Simulation summary

crystal; space group; functional; oxygen K-edge XANES linear dichroic signal [Mb]; E_CBM − E_peak for the first O K-edge XANES peak (BSE) [eV]
ZnHPO4·H2O; P-1; BSE on r2SCAN; 2.08; -1.5
La2 O7 Ti2; Cmc21, #36; BSE on r2SCAN; 1.95; 0.7